DFT results

## MnP-type PW, -0.5% uniaxial strain along [100]
DFT-LDA results
mean density of states in a window of roughly ±0.2 eV centred on EF: 0.416 states/eV per atom

## CdCuF2H2 (Cmmm, #65)
rev-vdW-DF2 results
computed energy band gap: 0.00 eV